When molybdenum on the chromium site (site 3 of 3) in Cr5Ba5O14 [P-3m1] (1 in 5) is calculated with DFT (PBEsol) (remark: not the ground state; doubtful: the cell isn't fully relaxed), the substitutional energy is 0.9 eV.
When a (11-20) slab of Pt3Rh [R-3m] (4.1 Å film) is calculated with HSE06 hybrid DFT, the computed bandgap is 0.0 eV.
When Pd2IrLa3Mg3 [P-62m] is calculated with PET-OMat-S (machine-learned potential), the G_VRH is 21.14 GPa, the VRH-averaged elastic modulus E is 57.01 GPa, the stiffness matrix element C11 is 83.55 GPa, the stiffness matrix element C12 is 46.75 GPa, the stiffness matrix element C13 is 54.72 GPa and the stiffness matrix element C33 is 86.08 GPa.
When 2H-barium nickel trioxide is calculated with PBE0, the computed widest gap in the density of states around EF is 4.096 eV and the computed E_gap (HOMO-LUMO) is 4.096 eV.
When Co7Pt [Fm-3m] is calculated with DFT (PBEsol), the magnetic moment per atom is 1.5 μB/atom.
We ran DFT (PBEsol) on Lu3Ru2Ni [P4/mmm] and found that its bulk elastic modulus is 128 GPa.
When arsenic on the sulfur site (site 6 of 6) in ReMo3S6Te2 [P1] (1 in 12) is calculated with HSE06+D3(BJ) (remark: doubtful: it includes the strain energy of another functional's geometry), the substitutional energy is 0.7 eV.
We ran r2SCAN meta-GGA on a neutral tin monovacancy (site 2 of 3) in Sn4Au3Ba2Ge [P-4m2] (30-atom cell) and found that its N(E) within ~0.4 eV of EF is 0.376 states/eV per atom.
We ran DFT (PBEsol) on tin on the aluminum site (6-fold site) in Al2CaSiO6 [Cc] (1 in 8) and found that its net spin magnetisation per cell is 0.926 Bohr magnetons and its highest spin magnetic moment among all atomic sites is 0.191 Bohr magnetons.
When a (001) slab of B19 PtV [Pmma] (4.7 Å film) is calculated with DFT (PBEsol), the N(E) within ~0.2 eV of EF is 1.278 states/eV per atom.
We ran GLLB-SC on TiP2S6 [R3] and found that its hole conductivity effective mass (directional harmonic mean) is 1.425 mₑ.
We ran optPBE-vdW on a neutral Y-on-Ga antisite in Y3NiGa3Sn2 [P31m] (27-atom cell, from the pure elements) (remark: doubtful: it includes the strain energy of another functional's geometry) and found that its E_f is 0.6 eV.